Computed values

* Ga4Se3S (space group P63mc), uniaxial [1-100] strain of +2.4%: r2SCAN mean electron effective mass 0.17 m_e